Simulation summary

| Crystal | Symmetry | Case | Method | Remark | Result |
|---|---|---|---|---|---|
| HfO2 | Pca21 | Mg on Hf's site | HSE | a charge may not be stable; the host's gap may be too narrow | (1+/0) thermodynamic transition level above the valence band edge 0.72 eV; (1+/0) thermodynamic transition level below the conduction band edge 5.35 eV; (0/2-) thermodynamic transition level above the valence band edge 1.39 eV; (0/2-) thermodynamic transition level below the conduction band edge 4.68 eV |
| the reaction Ru(C2H5)Cp(CO)2* + O* → Ru(C2H5)(CO)2* + cyclo[CH(O)CHCHCHCH]* on Ru(0001) | - | - | r²SCAN+rVV10//rev-vdW-DF2 | this method puts whole depositions too far uphill | surface reaction energy ΔE, each adsorbate in its own cell 0.29 eV |